Simulation summary

indium arsenide (InAs) (F-43m), compressive loading in the [100] direction, uniaxial stress state / GGA-PBEsol / compressive true stress σ_true at 12% compressive strain 3.88 GPa / compressive true stress σ_true at 14% compressive strain 4.23 GPa / compressive true stress σ_true at 16% compressive strain 4.46 GPa / compressive true stress σ_true at 18% compressive strain 4.59 GPa / compressive true stress σ_true at 20% compressive strain 4.63 GPa / compressive true stress σ_true at 22% compressive strain 4.54 GPa